Simulation summary

Within PBE+D3(BJ), GaInTe2 (space group No. 187) (+1.6% biaxial strain in the (0001) plane) (remark: doubtful: the gap is so narrow that the bands may be crossed or inverted) is found to have a theoretical lowest direct bandgap of 0.038 eV.